First-principles data

Task: estimate the DFT-PBEsol result for an ultrathin sheet of vanadium tribromide (both in-plane lattice constants changed by +0.5%).
Answer: mean nearest-neighbor separation 2.511 Å, thickness d from the bottommost to the topmost atom 2.890 Å, minimum first-shell coordination distance d_min of V 2.511 Å and longest V–X distance (X = first-shell neighbor) 2.511 Å

Q: What does DFT-PBEsol give for cubic OsNi2Si [Fm-3m, #225] (in the MnNi2Si lattice)?
A: The mean nearest-neighbor separation is 2.434 Å and the ⟨dNN⟩ (Os site, 8-fold coordination) is 2.434 Å.